At the DD-r²SCANH level, rhombohedral TmBiO3 [R3c] (remark: 4f levels left out) shows a calculated electronic band gap of 4.94 eV.